First-principles data

DFT (PBEsol) run on Li2UN2 in P-3m1, (11-20) surface, 3.4 Å film finished: electronic DOS in a window of about ±0.2 eV centered on the Fermi energy = 0.952 states/eV per atom, spin polarization P close to the Fermi level = 73.32 %, maximum atom-resolved spin moment = 1.005 μB
rMS-RPBEl run on Nb8In in I4/mmm, (110) surface plane, thickness t = 6.9 Å finished: electronic DOS in a window of about ±0.2 eV centered on the Fermi energy = 1.409 states/eV per atom